DFT results

| crystal | space group | system | functional | remark | Seebeck coefficient at 300 K (doping 1e+18 per cm³) [μV/K] | Seebeck coefficient at 300 K (doping 1e+19 per cm³) [μV/K] | Seebeck coefficient at 300 K (doping 1e+20 per cm³) [μV/K] | Seebeck coefficient at 300 K (doping 1e+21 per cm³) [μV/K] |
|---|---|---|---|---|---|---|---|---|
| HgSnSe | #156 | mobile holes (h⁺) | r2SCAN with spin–orbit coupling | The undoped crystal's own electrons and holes change the coefficient by 10 μV/K or more up to 10²⁰ per cm³ at 300 K, up to 10²¹ at 600 K and up to 10²¹ at 900 K, and the second set's often at heavier doping and lower temperature too. Those values, of which some even have their sign reversed, hang on the overlap, and on giving electrons and holes the same relaxation time. r2SCAN can close a real gap. HSE06 gives these bands no gap | -14 | -13 | -7 | 24 |
| Sr3SeO6 | P21/c | electrons | r2SCAN with spin–orbit coupling | - | -503 | -312 | -162 | -60 |